First-principles data

compound & symmetry & case & functional & length of the most stretched Al–Al bond at 15% tensile strain [angstrom] \\
\hline
aluminum & Fm-3m, no. 225 & under uniaxial strain perpendicular to (110), in-plane lattice parameters fixed & r2SCAN & 3.243 \\